Calculations on SrFe(PO4)F2 in #14 with r2SCAN+U shifted to the HSE06 gap yield a photon energy hν at the 1 per micron onset of direct absorption of 3.78 eV, a calculated absorption onset energy minus bandgap of 0.16 eV, a photon energy hν at the 10 per micron onset of direct absorption of 4.06 eV, an α at 589 nm (direct transitions only) of 0.00 per μm and a theoretical maximum power conversion efficiency of a 0.5 μm thick solar cell from direct absorption of 0.4 %.

With r2SCAN shifted to the HSE06 gap, we obtain for thallium copper carbonate in #14 a photon energy hν at the 1 per micron onset of direct absorption of 3.27 eV, a calculated absorption onset energy minus bandgap of 0.01 eV, a photon energy hν at the 10 per micron onset of direct absorption of 3.43 eV, an α at 589 nm (direct transitions only) of 0.00 per μm and a theoretical maximum power conversion efficiency of a 0.5 μm thick solar cell from direct absorption of 2.3 %.

With r2SCAN+rVV10 shifted to the HSE06 gap, we obtain for LiTlY2Cl8 in #10 a photon energy hν at the 1 per micron onset of direct absorption of 4.38 eV, a calculated absorption onset energy minus bandgap of 0.38 eV, a photon energy hν at the 10 per micron onset of direct absorption of 5.16 eV, an α at 589 nm (direct transitions only) of 0.00 per μm and a theoretical maximum power conversion efficiency of a 0.5 μm thick solar cell from direct absorption of 0.0 %.

With r2SCAN+rVV10 shifted to the HSE06 gap, we obtain for Er2Te5O13 in #2 (remark: 4f levels left out) a photon energy hν at the 1 per micron onset of direct absorption of 4.29 eV, a calculated absorption onset energy minus bandgap of 0.12 eV, a photon energy hν at the 10 per micron onset of direct absorption of 4.47 eV, an α at 589 nm (direct transitions only) of 0.00 per μm and a theoretical maximum power conversion efficiency of a 0.5 μm thick solar cell from direct absorption of 0.0 %.